compound; symmetry; theory; remark; result
C18H24N2O10S2; P-1; r2SCAN+rVV10; -; "hole effective mass at 7° from [101] 6.0 m_0; hole mass mh at 6° off the b-axis 13 m_0; hole effective mass mh* at 24° from the (100) normal 39 m_0"
Cs6InS4 (cesium indium sulfide); P63mc; r2SCAN+rVV10; -; "EFG tensor eigenvalue Vzz for In 1.10 ×10²¹ V/m²; In-site field-gradient asymmetry parameter 0.00; magnitude of CQ(In) 20.6 MHz; highest In NQR frequency 3.43 MHz"
CaZn4Ge3 (calcium zinc germanide); P4/mmm; r2SCAN; metallic, and in good metals electrons carry most of the heat; "Pugh ratio (K/G) 2.54; P-wave velocity VP 4.29 km s⁻¹; S-wave velocity VS 2.18 km s⁻¹; Debye velocity 2.44 km s⁻¹; T_Debye 275 K; minimum lattice thermal conductivity 0.69 W/m·K"
Y2Fe2Rh3B4; Fmmm; r2SCAN; -; "yttrium 4d occupation number per atom 1.9; DOS-weighted average of E − EF over occupied Y 4d states -2.93 eV; iron 3d occupation number per atom 6.7; DOS-weighted average of E − EF over occupied Fe 3d states -2.78 eV; rhodium 4d occupation number per atom 8.2; DOS-weighted average of E − EF over occupied Rh 4d states -3.88 eV"
RbThBS4; P21/m; r2SCAN; -; "rubidium 4p occupation number per atom 6.0; band center ε_4p − E_VBM of occupied Rb states -10.26 eV; thorium 6d occupation number per atom 2.2; thorium 5f occupation number per atom 0.6; band center ε_5f − E_VBM of occupied Th states -1.46 eV; boron 2p occupation number per atom 2.3"
GeTe; Cmcm; r2SCAN+rVV10; -; "density-of-states mass md* for holes 0.52 m_0; effective density of states in the valence band at 300 K 9.3e+18 cm⁻³; valence-band separation Ev1 − Ev2 0.83 eV"
MgAuAs (magnesium gold arsenide); F-43m; HSE06; -; calculated E_gap 0.0 eV
NbRh4Al5; P4/mmm; r2SCAN; -; "unscreened plasma frequency 3.84 eV; RMS Fermi velocity 5.40 ×10⁵ m/s; product of electrical resistivity ρ and carrier mean free path λ 19.2 ×10⁻¹⁶ Ω m²; plasma frequency along the direction where it is lowest 3.38 eV; maximum plasma energy ħω_p 4.05 eV; resistivity × MFP along the best axis 16.6 ×10⁻¹⁶ Ω m²"